Computed values

formula, case, theory, remark, O-N bond length [Å], largest harmonic vibrational wavenumber with only the defect atoms free to move [cm-1], Bader charge q_Bader of that O [e], Bader charge q_Bader of that N [e]
substitutional N on the O site in amorphous In-Ga-O (In:Ga = 1:5), "charge +1, as N bonded to an O, with O bonded to Ga at 1.91 Å, In at 2.25 Å, and N bonded to Ga at 1.89 Å, Ga at 2.02 Å, In at 2.31 Å", DFT (r2SCAN), a learned potential made the glass, 1.496, 843, -0.89, -0.91
nitrogen substituting for oxygen in amorphous indium gallium zinc oxide (In:Ga:Zn = 5:1:6), "charge +1, as N bonded to an O, with O bonded to Ga at 1.90 Å, In at 2.35 Å, and N bonded to Zn at 1.98 Å, In at 2.15 Å, In at 2.23 Å", DFT (r2SCAN), a learned potential made the glass, 1.524, 753, -0.92, -0.83
N on O's site in amorphous In-Ga oxide (In:Ga = 1:1), "charge +1, as N bonded to an O, with O bonded to Ga at 1.98 Å, Ga at 2.12 Å, and N bonded to Ga at 1.97 Å, Ga at 2.01 Å, In at 2.25 Å", DFT (r2SCAN), a learned potential made the glass, 1.441, 941, -0.87, -0.87
substitutional N on the O site in amorphous Ga-Zn-O (Ga:Zn = 5:1), "charge +1, as N bonded to an O, with O bonded to Ga at 1.90 Å, Ga at 1.92 Å, Zn at 2.48 Å, and N bonded to Ga at 1.84 Å, Zn at 1.96 Å, Zn at 1.98 Å", DFT (r2SCAN), a learned potential made the glass, 1.490, 909, -0.94, -0.89
nitrogen substituting for oxygen in amorphous indium gallium zinc oxide (In:Ga:Zn = 10:1:1), "charge +1, as N bonded to an O, with O bonded to In at 2.14 Å, In at 2.22 Å, and N bonded to In at 2.14 Å, In at 2.16 Å, In at 2.23 Å", DFT (r2SCAN), a learned potential made the glass, 1.467, 872, -0.89, -0.83
N occupying the oxygen site in underdense a-InGaZnO4 (ρ = 5.53 g cm⁻³), "charge +1, as N bonded to an O, with O bonded to Ga at 1.90 Å, In at 2.32 Å, and N bonded to Ga at 1.92 Å, Zn at 1.94 Å, In at 2.29 Å", DFT (r2SCAN), a learned potential made the glass, 1.513, 812, -0.88, -0.91
nitrogen substituting for oxygen in amorphous indium gallium zinc oxide (In:Ga:Zn = 1:1:2), "charge +1, as N bonded to an O, with O bonded to Ga at 1.92 Å, Zn at 2.20 Å, and N bonded to Zn at 1.95 Å, In at 2.16 Å, In at 2.20 Å", DFT (r2SCAN), a learned potential made the glass, 1.506, 798, -0.88, -0.85
substitutional N on the O site in amorphous In-Ga-O (In:Ga = 3:1), "charge +1, as N bonded to an O, with O bonded to Ga at 1.91 Å, In at 2.53 Å, and N bonded to Ga at 1.93 Å, Ga at 2.08 Å, In at 2.12 Å", DFT (r2SCAN), a learned potential made the glass, 1.472, 862, -0.84, -0.85
N on O's site in amorphous In-Ga-Zn oxide (In:Ga:Zn = 2:1:1), "charge +1, as N bonded to an O, with O bonded to In at 2.11 Å, In at 2.37 Å, and N bonded to In at 2.14 Å, In at 2.17 Å, In at 2.21 Å", DFT (r2SCAN), a learned potential made the glass, 1.500, 774, -0.87, -0.86
nitrogen substituting for oxygen in amorphous indium gallium zinc oxide (In:Ga:Zn = 1:2:1), "charge +1, as N bonded to an O, with O bonded to Ga at 1.94 Å, In at 2.22 Å, and N bonded to Zn at 2.03 Å, Ga at 2.10 Å, In at 2.28 Å, In at 2.32 Å", DFT (r2SCAN), a learned potential made the glass; the holes would rather be in the valence band, 1.582, 705, -0.92, -0.96
substitutional N on the O site in amorphous In-Zn-O (In:Zn = 1:1), "charge +1, as N bonded to an O, with O bonded to In at 2.21 Å, In at 2.23 Å, and N bonded to In at 2.14 Å, In at 2.32 Å, In at 2.37 Å", DFT (r2SCAN), a learned potential made the glass, 1.494, 765, -0.87, -0.83
nitrogen substituting for oxygen in amorphous indium gallium zinc oxide (In:Ga:Zn = 2:2:1), "charge +1, as N bonded to an O, with O bonded to In at 2.17 Å, and N bonded to Ga at 1.92 Å, In at 2.17 Å, In at 2.22 Å", DFT (r2SCAN), a learned potential made the glass, 1.496, 787, -0.83, -0.90
N on O's site in amorphous In-Ga-Zn oxide (In:Ga:Zn = 4:2:3), "charge +1, as N bonded to an O, with O bonded to Ga at 2.04 Å, In at 2.21 Å, and N bonded to Ga at 1.91 Å, Zn at 1.93 Å", DFT (r2SCAN), a learned potential made the glass, 1.532, 753, -0.90, -0.90
nitrogen substituting for oxygen in amorphous indium gallium zinc oxide (In:Ga:Zn = 1:3:2), "charge +1, as N bonded to an O, with O bonded to Ga at 1.93 Å, In at 2.25 Å, and N bonded to Ga at 1.91 Å, Ga at 1.96 Å, Zn at 1.99 Å", DFT (r2SCAN), a learned potential made the glass, 1.510, 817, -0.88, -0.91
substitutional N on the O site in amorphous In-Zn-O (In:Zn = 1:5), "charge +1, as N bonded to an O, with O bonded to In at 2.02 Å, Zn at 2.04 Å, and N bonded to Zn at 1.96 Å, Zn at 1.97 Å, In at 2.19 Å", DFT (r2SCAN), a learned potential made the glass, 1.527, 783, -0.87, -0.88
substitutional N on the O site in amorphous In-Ga-O (In:Ga = 2:1), "charge +1, as N bonded to an O, with O bonded to Ga at 1.92 Å, Ga at 2.14 Å, and N bonded to Ga at 1.93 Å, Ga at 2.02 Å, In at 2.12 Å", DFT (r2SCAN), a learned potential made the glass, 1.527, 805, -0.88, -0.92
substitutional N on the O site in amorphous In-Zn-O (In:Zn = 1:2), "charge +1, as N bonded to an O, with O bonded to Zn at 2.13 Å, In at 2.21 Å, and N bonded to Zn at 1.92 Å, In at 2.08 Å, In at 2.13 Å", DFT (r2SCAN), a learned potential made the glass, 1.478, 813, -0.84, -0.85
N on O's site in amorphous In-Ga-Zn oxide (In:Ga:Zn = 2:1:2), "charge +1, as N bonded to an O, with O bonded to Zn at 1.98 Å, In at 2.12 Å, and N bonded to Zn at 1.92 Å, Zn at 1.99 Å, In at 2.21 Å", DFT (r2SCAN), a learned potential made the glass, 1.529, 746, -0.88, -0.87
substitutional N on the O site in amorphous Ga-Zn-O (Ga:Zn = 1:2), "charge +1, as N bonded to an O, with O bonded to Ga at 1.94 Å, Zn at 2.07 Å, and N bonded to Zn at 1.93 Å, Zn at 1.97 Å, Zn at 2.02 Å", DFT (r2SCAN), a learned potential made the glass, 1.560, 697, -0.93, -0.89
substitutional N on the O site in amorphous In-Zn-O (In:Zn = 1:3), "charge +1, as N bonded to an O, with O bonded to In at 2.16 Å, In at 2.33 Å, Zn at 2.49 Å, and N bonded to Zn at 1.91 Å, Zn at 1.96 Å, Zn at 2.00 Å", DFT (r2SCAN), a learned potential made the glass; the holes would rather be in the valence band, 1.553, 710, -0.90, -0.87
substitutional N on the O site in amorphous Ga-Zn-O (Ga:Zn = 1:1), "charge +1, as N bonded to an O, with O bonded to Ga at 1.90 Å, and N bonded to Ga at 1.91 Å, Ga at 1.92 Å, Zn at 1.98 Å", DFT (r2SCAN), a learned potential made the glass, 1.517, 778, -0.85, -0.92
N on O's site in amorphous Ga-Zn oxide (Ga:Zn = 1:5), "charge +1, as N bonded to an O, with O bonded to Ga at 1.94 Å, Zn at 2.18 Å, and N bonded to Ga at 1.94 Å, Zn at 1.98 Å, Zn at 1.99 Å", DFT (r2SCAN), a learned potential made the glass, 1.526, 778, -0.90, -0.89
nitrogen substituting for oxygen in amorphous indium gallium zinc oxide (In:Ga:Zn = 1:1:4), "charge +1, as N bonded to an O, with O bonded to Zn at 2.04 Å, In at 2.09 Å, and N bonded to Zn at 1.88 Å, Zn at 1.90 Å, Zn at 2.04 Å", DFT (r2SCAN), a learned potential made the glass, 1.531, 761, -0.89, -0.87
nitrogen substituting for oxygen in amorphous indium gallium zinc oxide (In:Ga:Zn = 2:3:1), "charge +1, as N bonded to an O, with O bonded to In at 2.08 Å, and N bonded to Ga at 1.86 Å, Ga at 1.87 Å, In at 2.20 Å", DFT (r2SCAN), a learned potential made the glass; the holes would rather be in the valence band, 1.612, 805, -0.82, -1.04